Simulation summary

Within RPBE on r2SCAN+rVV10 geometries, a short-circuited Mo(110)/Hf0.5Zr0.5O2(001)/Mo(110) capacitor with a polar Pca2_1 film (8 cation planes thick, ordered alloy, bcc Mo strained to fit the film, abrupt single-domain model, polarization counted from cubic fluorite, with Mg in place of all the outermost cations and 1 O removed for each outermost cation at its top interface, at the top electrode) (remark: the same calculation in r2SCAN+rVV10 missed its lab check; includes any change in the interface's bonding) is found to have a ΔΦB for electrons (P away from electrode − P toward electrode) of 0.13 eV.

tetragonal (P4mm) KNbO3(001) sandwiched between short-circuited Fe(001) electrodes (NbO2-terminated film of 17 cation planes, bcc Fe electrodes coherently strained to the film, sharp interfaces, monodomain) was studied in LDA on r2SCAN+rVV10 geometries (remark: the same calculation in r2SCAN+rVV10 missed its lab check; sensitive to the k-mesh; carriers spilled into the film in r2SCAN+rVV10, so barriers and fields reflect a pinned band edge, not the interface; includes any change in the interface's bonding), where its ΔΦB for electrons (P away from electrode − P toward electrode) equals 0.60 eV.

Within PBEsol on r2SCAN+rVV10 geometries, a short-circuited Mo(110)/HfO2(001)/Mo(110) capacitor with a polar Pca2_1 film (8 cation planes thick, bcc Mo strained to fit the film, abrupt single-domain model, polarization counted from cubic fluorite, with 1/2 O removed and 1/2 N added for each outermost cation at its top interface, at the bottom electrode) (remark: the same calculation in r2SCAN+rVV10 missed its lab check; includes any change in the interface's bonding) is found to have a ΔΦB for electrons (P away from electrode − P toward electrode) of -0.52 eV.

the short-circuited TiN(111)/Pca2_1-Hf0.5Zr0.5O2(001)/TiN(111) heterostructure with each electrode terminated by its Ti plane (8 cation planes thick, ordered alloy, rock-salt TiN strained to fit the film, abrupt single-domain model, polarization counted from cubic fluorite, with 1/2 F added for each outermost cation at its top interface, at the bottom electrode) was studied in spin-polarized r2SCAN+rVV10 on geometries relaxed without spin (remark: the same calculation in r2SCAN+rVV10 missed its lab check; sensitive to spin; includes any change in the interface's bonding), where its ΔΦB for electrons (P away from electrode − P toward electrode) equals 0.48 eV.

the CoSi2(001)/Pca2_1-Hf0.5Zr0.5O2(001)/CoSi2(001) junction in short circuit with Si termination of both electrodes (8 cation planes thick, ordered alloy, fluorite-type CoSi2 strained to fit the film, abrupt single-domain model, polarization counted from cubic fluorite, with 1/2 N added for each outermost cation at its top interface, at the top electrode) was studied in TASK on r2SCAN+rVV10 geometries (remark: the same calculation in r2SCAN+rVV10 missed its lab check; the electrode is strained by up to 5.1%; includes any change in the interface's bonding), where its ΔΦB for electrons (P away from electrode − P toward electrode) equals 0.14 eV.

a shorted capacitor of wurtzite AlN (0001) between Ti-ended TiN(111) electrodes (8 cation planes thick, rock-salt TiN strained to fit the film, abrupt single-domain model, with 1/3 N added for each outermost cation at its top interface, at the top electrode) was studied in r2SCAN+rVV10 (remark: this method missed its lab check; includes any change in the interface's bonding), where its ΔΦB for electrons (P away from electrode − P toward electrode) equals -0.04 eV and its effective electrode screening length (λ_eff) equals -0.001 Å.

Within TASK on r2SCAN+rVV10 geometries, the short-circuited TiN(111)/Pca2_1-HfO2(001)/TiN(111) heterostructure with each electrode terminated by its Ti plane (8 cation planes thick, rock-salt TiN strained to fit the film, abrupt single-domain model, polarization counted from cubic fluorite, with 1/2 O added and 1/2 H added for each outermost cation at its top interface, at the top electrode) (remark: the same calculation in r2SCAN+rVV10 missed its lab check; includes any change in the interface's bonding) is found to have a ΔΦB for electrons (P away from electrode − P toward electrode) of 0.04 eV.

Within RPBE on r2SCAN+rVV10 geometries, a wurtzite Al0.67Sc0.33N(0001) film sandwiched between two Mo(110) electrodes under short-circuit boundary conditions (8 cation planes thick, ordered alloy with zigzag chains of the rarer cation, bcc Mo strained to fit the film, abrupt single-domain model, with Sc in place of all the outermost cations at its top interface, at the bottom electrode) (remark: the same calculation in r2SCAN+rVV10 missed its lab check; carriers spilled into the film in r2SCAN+rVV10, so barriers and fields reflect a pinned band edge, not the interface; includes any change in the interface's bonding) is found to have a ΔΦB for electrons (P away from electrode − P toward electrode) of -0.58 eV.

a wurtzite Al0.86B0.14N(0001) film sandwiched between two Cu(111) electrodes under short-circuit boundary conditions (single-domain film of 8 cation layers, minority cations ordered in zigzag chains, sharp interfaces, fcc Cu electrodes strained to the film lattice) was studied in PBEsol on r2SCAN+rVV10 geometries (remark: the same calculation in r2SCAN+rVV10 missed its lab check; the electrode is strained by up to 6.1%; includes any change in the interface's bonding), where its ΔΦB for electrons (P away from electrode − P toward electrode) equals 0.57 eV.

a shorted capacitor of polar (Pca21) Hf0.5Zr0.5O2 (001) on Ti-ended TiN(111) and under Pd(111) (8 cation planes thick, ordered alloy, rock-salt TiN and fcc Pd strained to fit the film, abrupt single-domain model, polarization counted from cubic fluorite, at the bottom electrode) was studied in PBEsol with a finer k-mesh on r2SCAN+rVV10 geometries (remark: the same calculation in r2SCAN+rVV10 missed its lab check; the top electrode is strained by up to 5.4%; includes any change in the interface's bonding), where its ΔΦB for electrons (P away from electrode − P toward electrode) equals 0.69 eV.

Within TASK on r2SCAN+rVV10 geometries, a short-circuited Ru(0001)/Hf0.5Zr0.5O2(111)/Ru(0001) capacitor with a polar Pca2_1 film (6 cation planes thick, ordered alloy, hcp Ru strained to fit the film, abrupt single-domain model, polarization counted from cubic fluorite, with Sc in place of all the outermost cations and 1/2 O removed for each outermost cation at its top interface, at the bottom electrode) (remark: the same calculation in r2SCAN+rVV10 missed its lab check; includes any change in the interface's bonding) is found to have a ΔΦB for electrons (P away from electrode − P toward electrode) of -0.20 eV.

the short-circuited TiN(111)/Pca2_1-ZrO2(001)/TiN(111) heterostructure with each electrode terminated by its Ti plane (8 cation planes thick, rock-salt TiN strained to fit the film, abrupt single-domain model, polarization counted from cubic fluorite, with 1/2 N added for each outermost cation at its top interface, at the bottom electrode) was studied in LDA on r2SCAN+rVV10 geometries (remark: the same calculation in r2SCAN+rVV10 missed its lab check; a band edge is near the Fermi level in r2SCAN+rVV10, so carriers may spill into the film; electrons in the film probably pin an interface's barrier; includes any change in the interface's bonding), where its ΔΦB for electrons (P away from electrode − P toward electrode) equals 0.52 eV.

Within r2SCAN+rVV10, a Pca2_1 Hf0.5Zr0.5O2(111) ferroelectric capacitor with Pt(111) electrodes under short-circuit boundary conditions (6 cation planes thick, ordered alloy, fcc Pt strained to fit the film, abrupt single-domain model, polarization counted from cubic fluorite, with 1/2 O removed and 1/2 N added for each outermost cation at its top interface, at the bottom electrode) (remark: this method missed its lab check; an electrode reconstructed; includes any change in the interface's bonding) is found to have a ΔΦB for electrons (P away from electrode − P toward electrode) of 0.06 eV and an effective electrode screening length (λ_eff) of 0.009 Å.

Within RPBE on r2SCAN+rVV10 geometries, tetragonal (P4mm) PbZr0.5Ti0.5O3(001) sandwiched between short-circuited Pd(001) electrodes (17 cation planes, PbO-terminated, ordered alloy, fcc Pd strained to the film, single domain) (remark: the same calculation in r2SCAN+rVV10 missed its lab check; an interface reacted; includes any change in the interface's bonding) is found to have a ΔΦB for electrons (P away from electrode − P toward electrode) of -0.20 eV.

Within TASK on r2SCAN+rVV10 geometries, a shorted capacitor of polar (Pca21) Hf0.5Zr0.5O2 (001) between W(110) electrodes (8 cation planes thick, ordered alloy, bcc W strained to fit the film, abrupt single-domain model, polarization counted from cubic fluorite, with 1/2 H added for each outermost cation at its top interface, at the bottom electrode) (remark: the same calculation in r2SCAN+rVV10 missed its lab check; includes any change in the interface's bonding) is found to have a ΔΦB for electrons (P away from electrode − P toward electrode) of -0.53 eV.